Simulation summary

| Crystal | Space group | Method | Number of electrons in occupied 3d states per Fe atom | Centre of gravity of the occupied Fe 3d states with respect to the Fermi energy [eV] | Number of electrons in occupied 4d states per Rh atom | Centre of gravity of the occupied Rh 4d states with respect to the Fermi energy [eV] | Number of electrons in occupied 5d states per Pt atom | Centre of gravity of the occupied Pt 5d states with respect to the Fermi energy [eV] |
|---|---|---|---|---|---|---|---|---|
| Fe2RhPt3 | Cmmm | r2SCAN | 6.4 | -3.70 | 8.3 | -2.70 | 9.0 | -3.78 |